DFT results

## KCeCdCl$_6$ [No. 163]
r2SCAN+U results
formation enthalpy: -2.14 eV per atom